{"formula": "(1 1 0) Sr2AgGa surface", "sg": "P4/mmm", "case": "10.8-Å-thick slab", "xc": "PBEsol", "remark": "doubtful", "density of electronic states g(E) within roughly 0.2 eV on either side of the Fermi level [states/eV per atom]": 0.635}
{"formula": "TaPt", "sg": "P4/nmm", "case": "(110) surface, 7.1 Å film", "xc": "r2SCAN", "remark": "doubtful", "density of electronic states g(E) within roughly 0.2 eV on either side of the Fermi level [states/eV per atom]": 0.677}